Simulation summary

* Mo substituting for Sc at the Σ11 (113)[1-10] symmetric tilt grain boundary in L12 Al3Sc, 1.81 solute atoms per nm²: r2SCAN + Landauer transport (remark: this method missed its lab check on pure metals' clean boundaries; may not be converged) excess specific resistance relative to the clean boundary -0.12 fΩ m², area-normalized resistance 1.62 fΩ m², average reflection probability R 48.2 %, Landauer conductance per unit cross-sectional area 0.2968 ×10¹⁵ S/m²